Task: estimate the AM05 result for the Zn_Ga defect in cubic GaMo4Se8 in #216 (1 out of 4) (remark: doubtful: it includes the strain energy of another functional's geometry).
Answer: ΔE_sub 0.53 eV

Q: What does PBEsol+U give for cubic Be6NiO8 in #225?
A: The polycrystalline longitudinal sound velocity is 10.03 km s⁻¹, the transverse sound velocity v_t of the polycrystalline aggregate is 5.885 km s⁻¹ and the Θ_D (elastic) is 1038 K.